1. CaMg₂S₃ [Immm, orthorhombic], (010) facet, thickness t = 13.5 Å: DFT (r2SCAN) E_vac − E_VBM 5.43 eV
2. InGa₃BP₅ [R3m, rhombohedral], (112̄0) facet, thickness t = 7.6 Å: HISS E_vac − E_VBM 5.98 eV
3. SbAsO₃, As_Sb⁰ in a sheet, 30-site supercell: DFT-LDA (remark: doubtful) E_vac − E_VBM 6.16 eV
4. brookite titania [Pbca, orthorhombic], (010) facet, thickness t = 13.8 Å: DFT (PBEsol) E_vac − E_VBM 7.78 eV [expt.: TiO2 (phase not stated): ionisation energy = 7.3 eV]
5. Li₃SbNi₂O₆ [C2/m, monoclinic], (010) facet, thickness t = 8.9 Å: DFT (PBEsol) E_vac − E_VBM 4.85 eV
6. SrMg₂F₆ [P3̄1m, trigonal], (101̄1) facet, thickness t = 13.6 Å: DFT-LDA E_vac − E_VBM 8.41 eV
7. YAlO₃ (yttrium orthoaluminate), (010)-cut slab, ~11 Å thick, indexed on the ordered crystal's axes, outermost O replaced by S: DFT-LDA E_vac − E_VBM 6.48 eV
8. LaSe₂ (lanthanum diselenide) [P2₁/c, monoclinic], (001) facet, thickness t = 16.8 Å: HLE17 E_vac − E_VBM 5.92 eV